Calculated properties

compound; case; theory; remark; shortest B-Si distance from the solute [Å]; Bader charge of the B solute [e]; Voronoi volume of the B solute [Å³]
B substituting for Si at the Σ3 (111)[1-10] symmetric tilt grain boundary in diamond-cubic Si; most stable site, charge 0, one solute atom per 1.16 nm²; r2SCAN; a carrier is delocalized, so it depends on the cell's size; 2.08; -1.31; 14.9